| Crystal | Space group | System | Functional | Remark | Result |
|---|---|---|---|---|---|
| SrMn₂ScAsO₃ | I4mm | - | r2SCAN meta-GGA | - | average volume per atom 15 Å³/atom |
| Mg₂O(CN₂) | P6₃/mmc | - | r²SCAN+rVV10 | - | E_f -1.5 eV atom⁻¹ |
| Ti₇B₃ | P6₃mc | - | r2SCAN meta-GGA | - | average volume per atom 13 Å³/atom |
| Cr3Mn2 | P-421m | (001) surface | r²SCAN+rVV10 | - | workfunction 4.1 eV |
| ThTi₂Fe₉ | R3̄m | - | r2SCAN meta-GGA | - | magnetization M 1.5 μB per atom |
| MgCoS2 | Pna21 | - | r²SCAN+rVV10 | - | mass density 3.01 g/cc; E_hull (compound itself excluded from the hull) 78 meV/atom; cohesive energy (E_coh) 4.26 eV atom⁻¹ |
| Ca₅CAs₂ | P2₁/c | - | r2SCAN meta-GGA | the magnetic order is undecided | largest local moment 0.11 μB; Js 0.00 T |
| Sn₂W₃O₈ | R3m | spin-paired calculation | r²SCAN+rVV10 | - | average volume per atom 15 Å³/atom |